Relaxed structures from a DFT study of one Se atom on free-standing monolayer 1H-MoS2 with O in place of one S of the upper face

They can include metastable forms, forms that only their symmetry keeps from distorting, and reference structures, such as a clean host or a free molecule. Many lattices were held, and may come from another functional. Learned potentials proposed many of the starting structures, and made any amorphous part.

A sheet (27 Mo, 1 O, 53 S and 1 Se atoms), relaxed in r2SCAN+rVV10:
82
Lattice="14.2902 8.2505 0 -14.2902 8.2505 0 0 0 17" pbc="T T F"
S -14.277 8.247 5.845
S 1.599 2.743 5.998
S -4.772 2.766 6.022
S -1.596 2.754 5.987
S 4.768 2.752 6.033
S -9.524 5.499 6.028
S -6.353 5.506 6.046
S -3.178 5.496 6.044
S 0 5.507 6.026
S 3.176 5.497 6.04
S 6.349 5.5 6.045
S -1.591 8.249 6.046
S 1.587 8.25 6.046
S 4.756 8.249 6.048
S 7.924 8.249 6.028
S -11.111 8.261 5.999
S -7.941 8.253 6.043
S 11.113 8.261 6.016
S -6.352 10.995 6.046
S -3.172 11 6.042
S 0.001 10.993 6.034
S 3.17 11.001 6.041
S 6.347 11 6.045
S -4.777 13.739 6.016
S -1.568 13.738 5.989
S 1.577 13.746 6.002
S -4.763 8.249 6.053
Mo -1.5 0.897 7.494
Mo -12.761 9.128 7.507
Mo -3.16 14.647 7.549
Mo -0.003 14.743 7.506
Mo -3.168 3.643 7.585
Mo -0.001 3.65 7.557
Mo -6.35 3.671 7.6
Mo 3.168 3.65 7.586
Mo 6.35 3.665 7.602
Mo -11.132 6.427 7.563
Mo -7.949 6.42 7.6
Mo -4.763 6.412 7.608
Mo -1.586 6.408 7.599
Mo 1.586 6.408 7.598
Mo 4.759 6.413 7.605
Mo 7.948 6.421 7.594
Mo -9.545 9.169 7.588
Mo -6.356 9.165 7.608
Mo -3.173 9.17 7.607
Mo -0.002 9.167 7.603
Mo 3.171 9.171 7.606
Mo 6.349 9.164 7.602
Mo 9.513 9.185 7.571
Mo -4.762 11.922 7.597
Mo -1.574 11.933 7.586
Mo 1.576 11.932 7.588
Mo 4.755 11.923 7.598
O 0.005 0.006 8.594
S -1.547 2.677 9.112
S 1.556 2.682 9.111
S 0 5.467 9.144
S -11.188 8.256 9.115
S 11.182 8.261 9.072
S -4.734 13.765 9.142
S -1.549 13.812 9.113
S 1.541 13.815 9.114
S 4.734 13.766 9.146
S 4.75 2.743 9.154
S -6.359 5.501 9.163
S -3.166 5.473 9.156
S 3.167 5.479 9.156
S 6.359 5.503 9.159
S -4.763 8.249 9.167
S -1.587 8.243 9.163
S 1.584 8.244 9.161
S 4.76 8.25 9.164
S -7.962 8.253 9.159
S 7.956 8.258 9.151
S -6.349 11.004 9.162
S -3.162 11.019 9.155
S 0 11.015 9.154
S 3.161 11.019 9.157
S 6.346 11.004 9.158
S 9.536 10.991 9.151
Se 11.224 8.268 11.155

A sheet (27 Mo, 1 O, 53 S and 1 Se atoms, net moment 2 μB), relaxed in r2SCAN+rVV10:
82
Lattice="14.2902 8.2505 0 -14.2902 8.2505 0 0 0 17" pbc="T T F"
S -0.001 16.493 5.751
S -1.6 2.741 5.905
S 1.598 2.741 5.906
S 4.768 2.751 5.939
S -3.18 5.495 5.945
S -0.001 5.502 5.93
S 3.177 5.495 5.946
S -11.115 8.258 5.902
S -7.943 8.251 5.948
S 7.941 8.251 5.947
S 11.113 8.258 5.902
S -3.174 10.996 5.947
S -0.001 10.99 5.938
S 3.171 10.996 5.947
S 9.52 11.002 5.938
S -4.768 13.745 5.932
S -1.579 13.74 5.902
S 1.577 13.74 5.903
S 4.766 13.745 5.932
S -6.353 5.5 5.951
S 6.35 5.499 5.951
S -4.766 8.248 5.956
S -1.591 8.246 5.951
S 1.589 8.245 5.951
S 4.763 8.248 5.956
S -6.351 10.996 5.951
S 6.348 10.996 5.95
Mo -12.771 9.121 7.407
Mo 12.769 9.121 7.407
Mo -0.001 14.734 7.41
Mo -0.001 3.644 7.467
Mo -3.173 3.65 7.49
Mo 3.172 3.65 7.491
Mo -7.95 6.416 7.504
Mo -4.764 6.412 7.512
Mo -1.587 6.404 7.503
Mo 1.585 6.404 7.503
Mo 4.761 6.411 7.512
Mo 7.948 6.417 7.503
Mo -9.549 9.167 7.493
Mo -6.357 9.166 7.512
Mo -3.175 9.166 7.512
Mo -0.001 9.164 7.507
Mo 3.172 9.167 7.512
Mo 6.355 9.165 7.512
Mo 9.546 9.167 7.492
Mo -7.94 11.914 7.508
Mo -4.758 11.919 7.503
Mo -1.577 11.928 7.491
Mo 1.575 11.927 7.491
Mo 4.756 11.92 7.503
Mo 7.937 11.914 7.508
Mo -3.159 14.674 7.465
Mo 3.157 14.674 7.466
O -0.001 16.492 8.496
S -1.543 2.665 9.021
S 1.541 2.666 9.02
S -11.195 8.253 9.019
S 11.193 8.253 9.018
S -4.735 13.764 9.049
S -1.545 13.809 9.018
S 1.543 13.809 9.018
S 4.732 13.764 9.05
S -6.36 5.499 9.067
S -3.169 5.478 9.063
S -0.001 5.463 9.05
S 3.167 5.478 9.063
S 6.358 5.499 9.066
S -4.766 8.248 9.071
S -1.586 8.24 9.066
S 1.584 8.24 9.067
S 4.763 8.248 9.07
S -7.965 8.251 9.062
S 7.963 8.251 9.061
S -9.539 10.99 9.059
S -6.348 11.003 9.067
S -3.162 11.015 9.061
S -0.001 11.012 9.058
S 3.16 11.015 9.061
S 6.345 11.002 9.067
S 9.537 10.99 9.058
Se -0.002 2.103 11.249

A sheet (27 Mo, 1 O, 53 S and 1 Se atoms), relaxed in r2SCAN+rVV10:
82
Lattice="14.2902 8.2505 0 -14.2902 8.2505 0 0 0 17" pbc="T T F"
Se -0.001 0.001 5.834
S -0.001 0 7.907
S -1.605 2.741 8.008
S 1.603 2.741 8.009
S -4.771 2.755 8.038
S 4.769 2.754 8.039
S -9.531 5.502 8.032
S -6.354 5.504 8.047
S -3.179 5.498 8.044
S -0.001 5.496 8.034
S 3.178 5.498 8.043
S 6.352 5.503 8.046
S 9.528 5.502 8.031
S -1.59 8.246 8.047
S 1.588 8.247 8.047
S -11.115 8.269 8.008
S -7.94 8.255 8.043
S 7.938 8.254 8.042
S 11.113 8.269 8.007
S -6.349 11.001 8.046
S -3.174 10.998 8.042
S -0.001 10.992 8.038
S 3.171 10.999 8.042
S 6.346 11.002 8.046
S -1.574 13.74 8.006
S 1.571 13.741 8.007
S -4.764 8.25 8.051
S 4.762 8.25 8.051
Mo -1.56 0.899 9.533
Mo 1.557 0.899 9.534
Mo -0.002 14.701 9.532
Mo -0.001 3.641 9.572
Mo -6.355 3.668 9.604
Mo -3.17 3.655 9.593
Mo 3.169 3.655 9.593
Mo 6.353 3.668 9.604
Mo -11.138 6.43 9.571
Mo -7.949 6.422 9.6
Mo -4.764 6.414 9.608
Mo -1.588 6.407 9.601
Mo 1.586 6.407 9.601
Mo 4.763 6.413 9.608
Mo 7.946 6.421 9.6
Mo 11.135 6.429 9.57
Mo -9.541 9.168 9.593
Mo -6.355 9.169 9.608
Mo -3.173 9.169 9.607
Mo -0.001 9.164 9.604
Mo 3.172 9.169 9.607
Mo 6.353 9.169 9.607
Mo 9.539 9.168 9.592
Mo -4.757 11.922 9.6
Mo -1.582 11.928 9.591
Mo 1.58 11.928 9.592
Mo 4.754 11.923 9.6
O 14.288 8.249 10.558
S -1.564 2.697 11.133
S 1.562 2.698 11.134
S -9.556 5.517 11.147
S -0.001 5.467 11.148
S 9.554 5.517 11.146
S -11.173 8.255 11.133
S 11.17 8.254 11.132
S -1.557 13.797 11.132
S 1.554 13.798 11.132
S -4.756 2.745 11.156
S 4.755 2.745 11.156
S -6.36 5.502 11.163
S -3.171 5.483 11.161
S 3.169 5.484 11.161
S 6.359 5.503 11.163
S -1.587 8.242 11.164
S 1.585 8.243 11.163
S -7.957 8.254 11.161
S -4.764 8.251 11.166
S 4.763 8.251 11.166
S 7.955 8.254 11.159
S -6.346 11.007 11.163
S -3.165 11.014 11.16
S -0.001 11.01 11.155
S 3.163 11.014 11.16
S 6.344 11.006 11.163

A sheet (27 Mo, 1 O, 53 S and 1 Se atoms), relaxed in r2SCAN+rVV10:
82
Lattice="14.2902 8.2505 0 -14.2902 8.2505 0 0 0 17" pbc="T T F"
Se -1.625 2.786 5.896
S -0.004 16.496 7.797
S 1.597 2.746 7.941
S -11.12 8.263 7.939
S 11.118 8.259 7.938
S -1.578 13.745 7.939
S 1.578 13.744 7.936
S -1.599 2.745 7.98
S -4.771 2.758 7.972
S 4.768 2.752 7.97
S -9.524 5.499 7.962
S -6.352 5.503 7.983
S -3.184 5.498 7.98
S 0.004 5.502 7.967
S 3.176 5.497 7.98
S 6.35 5.503 7.98
S 9.522 5.497 7.963
S -1.591 8.246 7.982
S 4.763 8.25 7.985
S -7.943 8.253 7.976
S -4.765 8.253 7.985
S 1.589 8.251 7.981
S 7.943 8.255 7.977
S -6.351 10.999 7.98
S -3.173 11 7.976
S -0.002 10.995 7.969
S 3.171 11 7.976
S 6.347 10.999 7.98
Mo 0.004 14.738 9.449
Mo 1.521 0.88 9.451
Mo 3.17 3.647 9.526
Mo -3.199 3.667 9.537
Mo 0.026 3.663 9.514
Mo 6.35 3.667 9.537
Mo -7.949 6.421 9.534
Mo -4.762 6.418 9.544
Mo -1.588 6.406 9.537
Mo 1.584 6.413 9.537
Mo 4.761 6.413 9.542
Mo 7.946 6.418 9.533
Mo 11.126 6.426 9.501
Mo 12.764 9.099 9.459
Mo -9.545 9.169 9.524
Mo -6.358 9.168 9.541
Mo -3.175 9.172 9.541
Mo -0.001 9.168 9.537
Mo 3.173 9.171 9.542
Mo 6.354 9.168 9.541
Mo 9.547 9.172 9.525
Mo -4.758 11.923 9.533
Mo -1.578 11.93 9.524
Mo 1.576 11.931 9.523
Mo 4.755 11.923 9.533
Mo 7.935 11.914 9.54
Mo 3.158 14.675 9.498
O 0.009 16.49 10.549
S -1.56 2.685 11.035
S 1.567 2.679 11.064
S -9.555 5.515 11.081
S -6.36 5.502 11.098
S -3.172 5.494 11.104
S 0.002 5.482 11.093
S 3.167 5.48 11.094
S 6.357 5.501 11.097
S 9.55 5.514 11.082
S -1.587 8.245 11.096
S 1.586 8.249 11.098
S 11.178 8.249 11.062
S -11.188 8.254 11.051
S -7.962 8.254 11.093
S -4.766 8.255 11.101
S 4.763 8.25 11.1
S 7.96 8.253 11.09
S -9.536 10.992 11.091
S -6.349 11.006 11.096
S -3.164 11.018 11.092
S -0.001 11.014 11.089
S 3.161 11.018 11.092
S 6.342 11.004 11.097
S 9.525 10.99 11.101
S -1.547 13.81 11.052
S 1.548 13.808 11.053

A sheet (27 Mo, 1 O, 53 S and 1 Se atoms), relaxed in r2SCAN+rVV10:
82
Lattice="14.2902 8.2505 0 -14.2902 8.2505 0 0 0 17" pbc="T T F"
S -4.75 2.742 6.624
S -9.527 5.499 6.622
S -6.338 5.502 6.593
S -3.156 5.505 6.622
S 6.367 5.49 6.631
S -1.572 8.241 6.631
S 1.584 8.22 6.629
S 4.762 8.22 6.607
S 7.944 8.23 6.622
S -7.917 8.257 6.607
S -4.738 8.266 6.607
S -6.327 11.019 6.629
S 3.18 10.977 6.608
S 6.355 10.987 6.593
S 1.58 2.702 6.737
S 4.76 2.753 6.652
S 0.008 5.444 6.681
S 3.171 5.468 6.651
S -11.111 8.243 6.684
S -3.15 11.02 6.652
S -0.004 11.001 6.652
S -4.711 13.772 6.681
S -1.55 13.78 6.737
S 1.596 13.75 6.684
S -1.58 2.697 6.755
S 11.164 8.269 6.755
S -0.027 0.015 6.98
Mo -6.356 3.669 8.157
Mo -3.201 3.707 8.211
Mo 3.186 3.661 8.24
Mo -11.074 6.393 8.226
Mo -7.915 6.413 8.161
Mo -4.758 6.43 8.162
Mo -1.582 6.417 8.202
Mo 1.596 6.403 8.21
Mo 4.771 6.402 8.188
Mo 7.941 6.411 8.203
Mo 3.185 9.142 8.17
Mo -9.475 9.158 8.196
Mo -6.326 9.171 8.17
Mo -3.159 9.167 8.188
Mo 0.01 9.153 8.194
Mo 6.342 9.155 8.162
Mo 9.479 9.168 8.21
Mo -7.922 11.915 8.194
Mo -4.748 11.916 8.211
Mo -1.578 11.91 8.241
Mo 1.621 11.876 8.196
Mo 4.778 11.897 8.161
Mo 0 3.654 8.297
Mo 11.124 6.422 8.297
Mo -12.585 9.157 8.348
Mo 0.067 14.57 8.348
Mo -1.689 0.974 8.45
S -4.809 2.776 9.749
S -9.466 5.465 9.739
S -6.341 5.499 9.717
S -7.882 8.234 9.735
S 4.768 8.241 9.733
S -4.753 8.25 9.733
S 3.218 10.958 9.735
S 6.356 10.991 9.718
S -1.683 2.906 9.841
S -3.2 5.546 9.753
S 0.004 5.531 9.794
S 3.195 5.51 9.773
S 6.354 5.492 9.755
S -10.942 8.215 9.818
S 1.605 8.246 9.751
S 7.887 8.247 9.753
S -1.58 8.251 9.755
S 10.931 8.254 9.841
S -9.486 10.994 9.766
S -6.339 10.987 9.751
S -3.174 10.977 9.773
S 0.026 10.967 9.767
S 1.704 13.618 9.818
S -4.789 13.731 9.794
S 1.622 2.769 9.854
S -1.588 13.711 9.854
Se -13.742 7.933 10.297
O -0.945 0.544 10.407

A sheet (27 Mo, 1 O, 53 S and 1 Se atoms), relaxed in r2SCAN+rVV10:
82
Lattice="14.2902 8.2505 0 -14.2902 8.2505 0 0 0 17" pbc="T T F"
S -0.001 0 6.153
S -1.601 2.749 6.223
S 1.598 2.748 6.222
S -11.111 8.261 6.222
S 11.109 8.261 6.223
S -1.581 13.741 6.223
S 1.58 13.741 6.223
S -4.768 2.753 6.26
S 4.767 2.752 6.259
S -9.529 5.501 6.258
S -6.354 5.503 6.27
S -3.179 5.5 6.267
S -0.001 5.498 6.258
S 3.177 5.5 6.264
S 6.352 5.503 6.269
S 9.527 5.501 6.258
S -1.59 8.247 6.27
S 1.588 8.247 6.27
S -7.938 8.252 6.266
S -4.764 8.25 6.276
S 4.762 8.25 6.274
S 7.937 8.253 6.265
S -6.348 11 6.27
S -3.175 10.998 6.266
S -0.001 10.996 6.26
S 3.174 10.998 6.265
S 6.347 11.001 6.269
Mo -1.563 0.902 7.744
Mo 1.561 0.902 7.743
Mo -0.001 14.697 7.744
Mo -0.001 3.638 7.793
Mo -6.353 3.668 7.826
Mo -3.167 3.655 7.812
Mo 3.165 3.656 7.811
Mo 6.351 3.667 7.825
Mo -11.141 6.431 7.793
Mo -7.948 6.421 7.825
Mo -4.765 6.413 7.832
Mo -1.588 6.408 7.825
Mo 1.586 6.408 7.824
Mo 4.763 6.413 7.829
Mo 7.946 6.421 7.824
Mo 11.138 6.431 7.794
Mo -9.542 9.164 7.811
Mo -6.355 9.168 7.831
Mo -3.173 9.169 7.831
Mo -0.001 9.165 7.826
Mo 3.172 9.168 7.83
Mo 6.353 9.169 7.83
Mo 9.54 9.165 7.812
Mo -4.757 11.922 7.825
Mo -1.584 11.931 7.813
Mo 1.582 11.931 7.812
Mo 4.755 11.922 7.824
O -0.001 0.001 8.948
S -1.565 2.686 9.348
S 1.563 2.686 9.347
S -11.183 8.262 9.347
S 11.181 8.262 9.348
S -1.545 13.804 9.348
S 1.544 13.804 9.348
S -4.753 2.744 9.378
S 4.751 2.744 9.376
S -9.559 5.518 9.371
S -6.359 5.5 9.387
S -3.17 5.482 9.383
S -0.001 5.464 9.372
S 3.168 5.482 9.381
S 6.357 5.5 9.385
S 9.556 5.518 9.372
S -1.585 8.244 9.387
S 1.584 8.244 9.386
S 4.762 8.249 9.388
S -7.959 8.254 9.383
S -4.765 8.25 9.39
S 7.956 8.254 9.382
S -6.349 11.007 9.386
S -3.164 11.015 9.383
S 0 11.013 9.377
S 3.163 11.014 9.382
S 6.346 11.006 9.386
Se 0 0.003 10.847

A sheet (27 Mo, 1 O, 53 S and 1 Se atoms), relaxed in r2SCAN+rVV10:
82
Lattice="14.2902 8.2505 0 -14.2902 8.2505 0 0 0 17" pbc="T T F"
S 0.337 16.304 6.753
S -1.609 3.023 7.011
S -9.419 5.437 7.019
S -6.286 5.476 7.047
S -3.166 5.776 6.972
S 7.705 8.104 6.972
S 10.867 8.131 7.011
S -10.971 8.184 7.016
S -7.873 8.222 7.044
S 3.233 10.957 7.045
S 6.404 10.955 7.048
S 1.715 13.658 7.016
S -4.636 2.676 7.1
S 1.556 2.691 7.095
S 3.126 5.449 7.076
S 6.254 5.417 7.053
S 9.439 5.45 7.052
S -0.001 5.601 7.053
S 4.69 8.188 7.056
S -4.746 8.344 7.055
S 1.576 8.273 7.059
S -1.564 8.376 7.054
S -9.556 10.957 7.06
S -6.377 10.999 7.058
S 0.022 11.047 7.061
S -3.156 11.068 7.075
S -1.553 13.807 7.095
Se -0.732 0.422 8.619
Mo -2.847 1.643 8.565
Mo -6.295 3.634 8.599
Mo 3.144 3.603 8.633
Mo 0.015 3.789 8.619
Mo -3.135 4.089 8.595
Mo -10.991 6.344 8.577
Mo 7.81 6.336 8.618
Mo -7.869 6.382 8.601
Mo 4.703 6.358 8.629
Mo -4.751 6.519 8.612
Mo 1.573 6.45 8.628
Mo -1.583 6.568 8.619
Mo 9.181 8.92 8.594
Mo -12.559 8.996 8.597
Mo -9.457 9.115 8.607
Mo 3.164 9.147 8.622
Mo 6.27 9.104 8.613
Mo -6.34 9.186 8.62
Mo -3.155 9.248 8.628
Mo 0.021 9.232 8.627
Mo -7.985 11.866 8.626
Mo -4.8 11.913 8.626
Mo 1.668 11.882 8.608
Mo 4.828 11.873 8.602
Mo -1.549 11.977 8.633
Mo -3.274 14.592 8.618
Mo 0.22 14.627 8.597
S 1.53 2.645 10.148
S -4.628 2.671 10.08
O -13.599 7.85 10.062
S -1.528 13.853 10.147
S -1.613 2.993 10.173
S -9.438 5.449 10.165
S 3.124 5.449 10.186
S 6.263 5.42 10.197
S -6.295 5.468 10.162
S 9.443 5.459 10.188
S -0.007 5.593 10.19
S -3.168 5.75 10.247
S 7.727 8.118 10.246
S 10.892 8.149 10.172
S -10.993 8.162 10.159
S -7.885 8.209 10.177
S 4.699 8.199 10.188
S -4.753 8.332 10.187
S 1.581 8.277 10.194
S -1.564 8.367 10.198
S -9.555 10.935 10.185
S -6.378 10.993 10.192
S 3.238 10.974 10.178
S 6.407 10.967 10.162
S -3.158 11.071 10.186
S 0.042 11.057 10.187
S 1.724 13.689 10.16

A sheet (27 Mo, 1 O, 53 S and 1 Se atoms), relaxed in r2SCAN+rVV10:
82
Lattice="14.2902 8.2505 0 -14.2902 8.2505 0 0 0 17" pbc="T T F"
S -4.744 2.763 6.538
S 4.779 2.758 6.491
S -6.346 5.498 6.521
S -3.152 5.466 6.543
S 3.177 5.528 6.497
S 6.355 5.517 6.473
S 9.534 5.503 6.488
S -7.913 8.236 6.497
S -4.739 8.223 6.497
S -1.565 8.226 6.519
S 1.588 8.254 6.52
S 4.753 8.284 6.495
S 7.932 8.271 6.492
S -6.334 10.993 6.474
S -3.161 10.982 6.492
S 0.021 11.009 6.538
S 3.159 11.036 6.541
S 6.344 11.031 6.519
S -1.569 2.687 6.619
S 1.601 2.746 6.593
S -9.558 5.524 6.558
S 0.005 5.458 6.558
S -11.11 8.263 6.593
S 11.132 8.269 6.558
S -1.563 13.754 6.557
S 1.544 13.797 6.617
S 0.064 0.035 6.778
Mo 6.376 3.68 8.032
Mo 4.774 6.443 8.045
Mo 7.934 6.424 8.04
Mo -6.322 9.162 8.046
Mo -4.759 11.908 8.04
Mo -6.349 3.673 8.084
Mo -3.163 3.654 8.128
Mo 3.223 3.72 8.071
Mo -7.925 6.422 8.085
Mo -4.75 6.406 8.079
Mo -1.578 6.407 8.099
Mo 1.6 6.424 8.085
Mo 11.089 6.401 8.083
Mo -9.456 9.18 8.071
Mo -3.166 9.151 8.059
Mo 0.006 9.163 8.084
Mo 3.174 9.182 8.077
Mo 6.343 9.183 8.058
Mo 9.493 9.168 8.083
Mo -1.603 11.885 8.082
Mo 1.585 11.932 8.127
Mo 4.761 11.929 8.098
Mo 0.02 3.657 8.165
Mo -11.112 6.438 8.164
Mo 12.638 9.112 8.205
Mo -12.561 9.247 8.245
Mo -0.079 14.637 8.203
S 4.826 2.785 9.616
S -6.341 5.503 9.643
S 3.216 5.546 9.631
S 6.36 5.509 9.596
S 9.493 5.48 9.613
S -4.75 8.248 9.621
S 7.903 8.241 9.62
S -7.877 8.261 9.632
S -1.587 8.252 9.639
S 1.597 8.256 9.642
S 4.769 8.262 9.62
S -6.338 11.003 9.596
S -3.2 10.972 9.62
S 6.354 10.999 9.639
O -0.694 16.097 9.619
S -1.584 2.727 9.718
S 1.699 2.89 9.704
S -9.496 5.498 9.674
S -3.172 5.504 9.662
S 0.015 5.526 9.674
S 10.985 8.218 9.675
S -10.936 8.274 9.703
S -0.013 10.984 9.656
S 3.182 10.999 9.661
S 9.507 10.996 9.657
S -1.68 13.652 9.673
S 1.571 13.764 9.717
Se -13.628 8.63 10.527
